DFT results

r²SCAN run on H-type La2Si2O7 (P-1), +0.75% uniaxial strain along [010] finished: computed energy band gap = 5.35 eV
HISS run on Pt6Ag2Zn (Fmmm), +3.6% biaxial strain in the (001) plane finished: computed energy band gap = 0.00 eV
HSE06 run on Ca2ZnO3 (P-3m1, trigonal) finished: computed energy band gap = 4.71 eV
DD-r²SCANH run on ordered Ga0.8Al0.2P (I-4m2, tetragonal), under an applied pressure of 3 GPa finished: computed energy band gap = 2.28 eV